Calculations on the AlH₂I–H bond-breaking step AlH₃I* → AlH₂I* + H* on Al-terminated D023-ZrAl₃(110) with rev-vdW-DF2 (remark: this method puts whole depositions too far uphill) yield a reaction energy at infinite separation of the adsorbed species of -0.21 eV.
With optB88-vdW//rev-vdW-DF2, we obtain for HCOOH* + F* → HCOO* + HF* on Rh(111) predosed to 9.9 F per nm² (in-plane cell area 1.01 nm²) (remark: not checked against measurements; an adsorbed state may be short-lived) a reaction energy at infinite separation of the adsorbed species of -0.74 eV.
With rev-vdW-DF2, we obtain for *CCCH₂O → *CH₂CC + *O over Ir(100) (remark: not checked against measurements) a reaction energy at infinite separation of the adsorbed species of -0.55 eV.
With r²SCAN+rVV10, we obtain for the reaction Si-O + H2 → Si-H + H-O of one molecule with one Si-O bond in amorphous SiOₓ with x = 1.75 (modelled as Si40O70) (at one 1.63 Å bond picked for a low product, with the attacked Si bonded to 4 O, and the leaving O to 2 Si at an angle of 139° to the bond) (remark: this method missed its lab check on reaction energies; the glass is a bond-switching model) an energy of the product minus that of the free molecule plus the empty glass of 0.39 eV.
Calculations on the elementary reaction SiHCH₃* → CH₃* + SiH* on the Sc–Si termination of ScSi(010) (indices for a cell with c < a < b) with rev-vdW-DF2 (remark: not checked against measurements) yield a reaction energy at infinite separation of the adsorbed species of -0.33 eV.
Calculations on the reaction AsH2* → AsH* + H* (decomposition of an adsorbed fragment; the group's H moves to a surface As atom that is three or more bonds from its site) at two bonded surface atoms (Al-AsH2 and As-H) on otherwise clean AlAs(110) surface (A = 1.36 nm² per surface cell) with HSE06-D3(BJ)//r²SCAN+rVV10 (remark: not checked against measurements) yield an energy of the products relative to the reactants of 0.94 eV.
Calculations on SiBrI(ads) → SiI(ads) + Br(ads) on clean Si-terminated ZrSi₂(021), axes c < a < b with RPBE//rev-vdW-DF2 (remark: not checked against measurements) yield a reaction energy at infinite separation of the adsorbed species of -0.94 eV.
With rev-vdW-DF2, we obtain for the loss of one H atom from adsorbed RuH₂(PF₃)₄ to the Al/Ru-terminated RuAl(110) surface, leaving RuH(PF₃)₄* and H* (remark: this method puts whole depositions too far uphill; a pose with a barely broken bond is lower) a reaction energy at infinite separation of the adsorbed species of -2.06 eV.